{"formula": "RuAl", "sg": "Pm-3m", "case": "N atom adsorption on the (110) surface, unreconstructed vicinal (5 4 -1) surface, steps along [1-11], terrace width 10.9 Å, one N per 10.3 Å of step length, N at a step site coordinated to 1 terrace and 1 step-foot Ru atoms", "xc": "GGA-PBEsol", "remark": "not checked against measurements; on a coarse k-mesh; may be a saddle", "energy above its best site at the step [eV]": 0.73}